a single layer of SnS-type SnTe (at +2% biaxial strain, in a form that is relaxed from a start with the two planes slid opposite ways, and the metals close together between the chalcogens, on the polar form's lattice) was studied in GGA-PBEsol (remark: not checked against measurements; the gap closes, so it's sensitive to the k-mesh), where its E − E$_{polar}$ equals 253.73 meV per 4-atom cell.